- Cd5 Hg1 Te6 in P31m: LDA (remark: doubtful: it includes the strain energy of another functional's geometry) energy of formation -0.30 eV per atom
- S3 Se3 Ti1 Zr2 in P3m1: r2SCAN+rVV10 energy of formation -1.61 eV per atom